Computed values

- Cu at the Σ7 (321)[-111] symmetric tilt grain boundary in fcc Al, most stable interstitial site, one solute atom per 1.19 nm²: r2SCAN (remark: this method missed its lab check) E$_{seg}$ relative to a substitutional site in bulk Al (negative if bound) -0.33 eV